{"compound": "GeNb2Si7Ti6", "space_group": "Pmmm", "method": "PET-MAD-S 1.6 (machine-learned potential)", "enthalpy of formation [eV/atom]": -0.46}
{"compound": "C2Cr2MoTi", "space_group": "P4mm", "method": "PBE", "remark": "doubtful: it includes the strain energy of another functional's geometry", "enthalpy of formation [eV/atom]": -0.33}
{"compound": "CFe3Ga", "space_group": "Pm-3m", "method": "PBE+D2", "remark": "doubtful: it includes the strain energy of another functional's geometry", "enthalpy of formation [eV/atom]": -0.12}
{"compound": "InGa2As3", "space_group": "Pm", "system": "Pm order with 44% unlike pairs", "method": "PBEsol", "enthalpy of formation [eV/atom]": -0.26}
{"compound": "BaPb2S7Zr", "space_group": "Imma", "method": "PBE", "remark": "doubtful: it includes the strain energy of another functional's geometry", "enthalpy of formation [eV/atom]": -0.73}
{"compound": "ordered Sn0.2Si0.8C", "space_group": "I-4", "method": "PBE", "enthalpy of formation [eV/atom]": 0.03}
{"compound": "NbS2Te2W", "space_group": "P-6m2", "method": "PBE+D3(BJ)", "enthalpy of formation [eV/atom]": -0.60}
{"compound": "Bi2O6SiZn", "space_group": "R3", "method": "PBEsol", "enthalpy of formation [eV/atom]": -1.76}
{"compound": "HfNbO4", "space_group": "Pc", "method": "PBEsol", "enthalpy of formation [eV/atom]": -3.13}
{"compound": "Li2O5Sn2", "space_group": "Ccc2", "method": "PBE+D3(BJ)", "remark": "doubtful: it includes the strain energy of another functional's geometry", "enthalpy of formation [eV/atom]": -1.64}
{"compound": "CuAl3", "space_group": "P-3m1", "method": "PBEsol", "enthalpy of formation [eV/atom]": -0.03}
{"compound": "Al8CoIr2Ni", "space_group": "C222", "method": "PBE", "enthalpy of formation [eV/atom]": -0.53}